{"formula": "Ta₂RuN₃", "sg": "P6̄2m, no. 189", "xc": "r2SCAN+SOC", "mean atomic volume [A^3/atom]": 11.0}
{"formula": "Ca₃Bi₃As₂PSe₃", "sg": "Cm, no. 8", "xc": "PBEsol", "hole effective mass (harmonic mean over directions) [mₑ]": 0.390, "modulus of rigidity (Hill average) [GPa]": 34.56, "aggregate Young's modulus Y (VRH) [GPa]": 86.16, "max. Γ phonon freq. (computed cell) [cm-1]": 234.5, "Poisson's ratio ν_H in the Hill approximation": 0.246, "polycrystalline longitudinal sound velocity [km s⁻¹]": 4.068}
{"formula": "HfTaNbN₃", "sg": "P3m1, no. 156", "case": "neutral Hf vacancy defect (site 2 of 2), 48 atoms per supercell", "xc": "PBEsol", "near-Fermi-level density of states (DOS, window half-width ≈ 0.4 eV) [states/eV per atom]": 0.259}
{"formula": "(100) InGa₄P₄Sb surface", "sg": "Imm2, no. 44", "case": "4.0 Å thin film", "xc": "PET-OMat-S+D3(BJ) (machine-learned potential)", "γ_surf [J/m2]": 0.68}
{"formula": "gahnite (zinc aluminate)", "case": "Cd substitutional on Al, on 1 of 16 sublattice sites", "xc": "HSE06", "theoretical largest spacing between adjacent energy levels near the Fermi level [eV]": 4.523, "theoretical E_LUMO − E_HOMO [eV]": 0.354, "total magnetic moment per cell [μ_B]": 1, "largest single-site spin moment (m_max) [μ_B]": 0.120}
{"formula": "Pb2HgO2Cl2", "sg": "C2/m", "case": "(010) surface, 5.8 Å film", "xc": "HSE06", "theoretical direct band gap [eV]": 3.484}
{"formula": "Mg2CoBr6", "sg": "P-31m", "xc": "HSE06", "net magnetization [μB per atom]": 0.33}
{"formula": "CoBiAsO₅", "sg": "P1̄, no. 2", "case": "Sn substitutional on Bi, on 1 of 4 sublattice sites", "xc": "r²SCAN", "total magnetic moment per cell [μ_B]": 13, "largest single-site spin moment (m_max) [μ_B]": 2.732}
{"formula": "SrLaAgSe₃", "sg": "C2/m, no. 12", "case": "Y substitutional on La, on 1 of 6 sublattice sites", "xc": "r²SCAN", "substitution energy [eV]": 0.19}
{"formula": "CsSnSb", "sg": "P63mc", "xc": "PBEsol", "theoretical largest spacing between adjacent energy levels near the Fermi level [eV]": 0.341, "theoretical E_LUMO − E_HOMO [eV]": 0.341}
{"formula": "V₂CrMn", "sg": "P4/mmm, no. 123", "case": "Mo substitutional on Mn, on 1 of 8 sublattice sites", "xc": "PET-OMat-S (machine-learned potential)", "substitution energy [eV]": 0.73}
{"formula": "Ta₂VO₆", "sg": "C2/m, no. 12", "xc": "HSE06", "mean interatomic distance between tantalum and its 6 nearest neighbouring atoms [Å]": 2.012}
{"formula": "LaFeSn₃", "sg": "I4mm, no. 107", "case": "Co substitutional on Fe, on 1 of 5 sublattice sites", "xc": "LDA", "near-Fermi-level density of states (DOS, window half-width ≈ 0.4 eV) [states/eV per atom]": 0.587}
{"formula": "Zn₂CdHgTe₃Se", "sg": "Cm, no. 8", "xc": "SevenNet-0+D3(BJ) (machine-learned potential)", "bulk modulus B [GPa]": 47}
{"formula": "ScPt7", "sg": "Fm-3m", "case": "neutral Pt vacancy (next to 12 Pt), 32-atom cell, Sc-rich", "xc": "r2SCAN+SOC", "defect formation enthalpy ΔH_f [eV]": 1.01}
{"formula": "(010) CsKC₂ surface", "sg": "Pnma, no. 62", "case": "11.7 Å thin film", "xc": "HISS", "remark": "doubtful: it includes the strain energy of another functional's geometry", "γ_surf [J/m2]": 0.26}
{"formula": "Na₂SnBr₄", "sg": "Cmmm, no. 65", "case": "Tl substitutional on Sn, on 1 of 4 sublattice sites", "xc": "r²SCAN", "total magnetic moment per cell [μ_B]": 1, "largest single-site spin moment (m_max) [μ_B]": 0.268}
{"formula": "HfTi₂Mo₉", "sg": "Immm, no. 71", "xc": "r²SCAN", "aggregate shear-wave velocity V_S [km s⁻¹]": 2.940, "Debye temperature (elastic) [K]": 389.6}
{"formula": "SrPd₄In₆", "sg": "I4̄2m, no. 121", "case": "Ag substitutional on Pd, on 1 of 12 sublattice sites", "xc": "optB88-vdW", "near-Fermi-level density of states (DOS, window half-width ≈ 0.4 eV) [states/eV per atom]": 0.434}
{"formula": "Ru3RhCo5", "sg": "Fmm2", "xc": "r²SCAN", "theoretical bandgap [eV]": 0.00}
{"formula": "Zr₄MoIr₃", "sg": "I4/mmm, no. 139", "case": "neutral Ir-on-Zr antisite defect, 32 atoms per supercell", "xc": "r2SCAN+D3(BJ)-ATM", "near-Fermi-level density of states (DOS, window half-width ≈ 0.4 eV) [states/eV per atom]": 0.538}
{"formula": "Mo₇Ag", "sg": "C2/m, no. 12", "case": "neutral Mo-on-Ag antisite defect, supercell of 32 atoms, under silver-rich conditions", "xc": "PBEsol", "defect formation enthalpy ΔH_f [eV]": -2.30}
{"formula": "Ti₂CoNi₂Si₄", "sg": "P3m1, no. 156", "case": "neutral Ni-on-Co antisite defect, vs. pure elements, 36 atoms/cell", "xc": "r²SCAN", "defect formation enthalpy ΔH_f [eV]": -0.33}
{"formula": "Au4Al3", "sg": "I4/mmm", "xc": "r2SCAN+SOC", "mean atomic volume [A^3/atom]": 16.3}
{"formula": "Ba2YO3F", "sg": "P4/nmm", "case": "(100) surface, 4.3 Å film", "xc": "HSE12s", "theoretical bandgap [eV]": 3.83}
{"formula": "SrBi₂O₄", "sg": "R3̄m, no. 166", "case": "Ge substitutional on Bi, on 1 of 8 sublattice sites", "xc": "r2SCAN+D3(BJ)", "d_avg (doped site to nearest atom) [Å]": 1.728, "atomic volume change ΔΩ/Ω_0 [%]": -4.497}
{"formula": "Cs₂PdH₄", "sg": "P4₂/mnm, no. 136", "xc": "BEEF-vdW", "theoretical bandgap [eV]": 2.88}
{"formula": "Li₄Ca₃Si₂N₆", "sg": "C2/m, no. 12", "case": "neutral Li-on-Ca antisite defect (8-fold site), 30 atoms per supercell", "xc": "r²SCAN", "avg. 1NN radial relaxation around the defect (+ outward, − inward) [Å]": -0.025, "largest displacement of a host atom [Å]": 0.200}
{"formula": "HfCuAl₅", "sg": "P4/mmm, no. 123", "case": "neutral Cu-on-Hf antisite defect, vs. pure elements, 28 atoms/cell", "xc": "HSE06", "remark": "doubtful: it includes the strain energy of another functional's geometry", "defect formation enthalpy ΔH_f [eV]": 1.34}
{"formula": "YCuF₆", "sg": "R3̄, no. 148", "case": "Zn substitutional on Cu, on 1 of 4 sublattice sites", "xc": "PBEsol+DMFT", "largest persistent d-electron local moment in the paramagnet [μ_B]": 1.768, "instantaneous d-shell moment (maximum over sites) [μ_B]": 1.821}
{"formula": "WAlO₄", "sg": "C2/m, no. 12", "case": "Hf substitutional on Al, on 1 of 6 sublattice sites", "xc": "r²SCAN", "lattice parameter a [Å]": 9.179, "c-axis lattice parameter [Å]": 4.576, "avg. dopant–NN distance (6 neighbors) [Å]": 2.059}
{"formula": "SrCaCr₂O₈", "sg": "I4̄m2, no. 119", "case": "neutral F at an interstitial site, vs. pure elements, 36 atoms/cell", "xc": "optPBE-vdW", "remark": "doubtful: it includes the strain energy of another functional's geometry", "defect formation enthalpy ΔH_f [eV]": 0.01}